Computed values

reaction H2* → 2 H* on Ru(0001) precovered with 1.9 dmpd per nm², 1.59 nm² cell, dmpd: 2,4-dimethylpentadienyl by r²SCAN+rVV10//rev-vdW-DF2 (remark: the same calculation in rev-vdW-DF2 missed its lab check on clean surfaces' barriers; the clean surface's cell may differ in width) => change in apparent activation energy relative to the clean surface, both measured from the gas phase 0.34 eV
MoOCl₄* → MoCl₄* + O* on Mo(321) precovered with 10.8 H/nm², lateral cell area: 1.11 nm² by RPBE//rev-vdW-DF2 (remark: the barrier may be too high, as the path starts above the reactants' lowest state; the layer rearranges into a higher form than its reference, and a lower one may exist; the clean surface's value is doubtful; further bonds break past the saddle) => change in apparent activation energy relative to the clean surface, both measured from the gas phase 2.21 eV